Task: estimate the r²SCAN result for triclinic Zr2NiAl (P-1).
Answer: avg. Bader charge (Zr) 1.10 e, avg. Bader charge (Ni) -2.03 e and avg. Bader charge (Al) -0.16 e

Task: estimate the r²SCAN result for tetragonal AgPd2F6 (P4_2/mnm).
Answer: avg. Bader charge (Ag) 0.96 e, avg. Bader charge (Pd) 1.43 e and avg. Bader charge (F) -0.64 e

Task: estimate the r²SCAN+rVV10 result for rhombohedral MgAs2Se4 (R-3m).
Answer: avg. Bader charge (Mg) 1.66 e, avg. Bader charge (As) 0.66 e and avg. Bader charge (Se) -0.75 e

Task: estimate the r²SCAN+rVV10 result for monoclinic Ba12Pt5As (C2/m).
Answer: avg. Bader charge (Ba) 0.88 e, avg. Bader charge (Pt) -1.74 e and avg. Bader charge (As) -1.84 e